β-SiC, Re_Si, charge +1, 2 unpaired electrons, no free-carrier scattering | r2SCAN + T-matrix and Boltzmann transport (remark: this method missed its lab check on dopants that give free carriers; the defect's scattering is probably a little low; leaves out scattering by the defect's spin or reorientation) | defect concentration for a 10% reduction in lattice thermal conductivity at 300 K: 1.4e+18 cm⁻³ | defect concentration for a 50% reduction in lattice thermal conductivity at 300 K: 3.9e+19 cm⁻³